At the DFT-PBEsol level, Ba2Cu2STeF2 (P4mm) shows an atomic volume of 20 Å^3/atom.

At the DFT (LDA) level, Al1 Cu1 Pt2 (P2/m) shows a calculated E_g of 0.0 eV.